With r2SCAN+rVV10, we obtain for KInBr2 [R-3m] an enthalpy of formation of -1.31 eV per atom.
With PBE, we obtain for Sr2CoH5 [No. 107] an enthalpy of formation of -0.46 eV per atom.
With r2SCAN+D4, we obtain for Ge2SbTe2 [Cm] an enthalpy of formation of -0.02 eV per atom.
Calculations on NaCdP [No. 62] with r2SCAN yield an enthalpy of formation of -0.46 eV per atom.